Task: estimate the PBEsol result for hexagonal MgHfB4 (P6/mmm).
Answer: shear modulus 147 GPa and Young's modulus 351 GPa

Q: What does Boltzmann equation in r2SCAN+rVV10 give for Cd4ZnTe5 (R3m)?
A: The share of the lattice thermal conductivity that is tunnelling between modes at 300 K by the Boltzmann equation in r2SCAN is 3.35 %, the ratio of the best direction's lattice thermal conductivity to the worst's at 300 K by the Boltzmann equation in r2SCAN is 1.05, the lattice thermal conductivity in its worst direction at 300 K by the Boltzmann equation in r2SCAN is 3.54 W/(m K), the mean width of the phonons, as a share of their frequency, at 300 K by the Boltzmann equation in r2SCAN is 2.33 % and the mean lattice thermal conductivity at 300 K by the Boltzmann equation in r2SCAN is 3.66 W/(m K).